DFT results

Within DFT-HSE06, TaMo3Ru4Au4 in Imm2 (remark: doubtful: the cell and its end members may not have kept one structure) is found to have an E_mix (ref. TaRuAu and MoRuAu, both I4mm) of 3.523 meV per atom. Within DFT-r2SCAN, TaMoRu2Au2 in Amm2 (remark: doubtful: the cell and its end members may not have kept one structure) is found to have an E_mix (ref. TaRuAu and MoRuAu, both I4mm) of 14.67 meV per atom. orthorhombic Ta3MoRu4Au4 in Imm2 was studied in r2SCAN+SOC (remark: doubtful: it includes the strain energy of another functional's geometry), where its E_mix (ref. TaRuAu and MoRuAu, both I4mm) equals 13.27 meV per atom.